At the r2SCAN+SOC level, LuInF4 in C2/c shows a mean atomic volume of 18 A^3/atom.

At the rSCAN level, trigonal ZrVCSi in P-3m1, no. 164 (on the lattice of TiVCSi) shows a D(E) averaged from about 0.2 eV below to about 0.2 eV above EF of 0.378 states/eV per atom.

According to GGA-PBEsol, tetragonal Mg-Rh-Cu compound Mg4RhCu in I422, no. 97 has a formation energy from the elements of -0.3 eV/atom.

According to HSE, hexagonal ZnS (zinc sulfide) in P6_3mc, no. 186 (+3% biaxial strain in the (0001) plane, other dimensions held) has a calculated energy band gap of 3.0 eV. In the lab, unstrained ZnS (zinc blende, F-43m) shows a band gap of 3.7 eV.

According to DD-RSH-CAM, triclinic Sc4Al3GaO12 (scandium aluminum gallium oxide) in P-1, no. 2 has a calculated energy band gap of 8.5 eV.

At the SOGGA level, MgV4AlC2 in P-6m2 shows a D(E) averaged from about 0.2 eV below to about 0.2 eV above EF of 0.576 states/eV per atom.

According to DD-RSH-CAM, rhombohedral ordered Cs0.5Rb0.5Br in R-3m, no. 166 has a calculated energy band gap of 7.6 eV.

At the SevenNet-0 (machine-learned potential) level, monoclinic PbCd2ZnSe4 (lead cadmium zinc selenide) in Pm, no. 6 (remark: without LO-TO splitting) shows a highest-frequency Γ mode without LO–TO splitting of 176 cm⁻¹.